First-principles data

a CdMg2Se3(010) slab [Cc, #9] (12.7 Å film) was studied in TASK, where its ionization potential equals 6.5 eV. Within DFT (PBEsol), the (100) surface of SrAgZn2In [Imm2] (8.7 Å film) is found to have a surface energy of 0.8 J m⁻². A neutral Li interstitial in Rb2KOCl [Cmcm] (30-atom cell, from the pure elements) was studied in DFT (PBEsol), where its energy of formation equals 0.2 eV. Within r2SCAN meta-GGA, the (110) surface of Mn5FeCo4 [P4/mmm] (7.9 Å film) is found to have a total magnetic moment per atom of 2.7 μ_B/atom.